First-principles data

| compound | symmetry | functional | result |
|---|---|---|---|
| Ca3Mg3AlSi2 | P-62m | DFT (r2SCAN) | density 2.16 g/cm³; energy above competing phases 27 meV/atom; cohesive energy 3.09 eV/atom; states at Fermi level 0.31 per eV per atom |
| Cl4K2Mg | I4/mmm | DFT (r2SCAN) | volume 27.2 Å³ per atom |
| BaCa | Pm-3m | r2SCAN+rVV10 | energy of formation 0.05 eV per atom |
| Cl2TeTh | P21/m | hybrid DFT (HSE06) | calculated band gap 2.35 eV |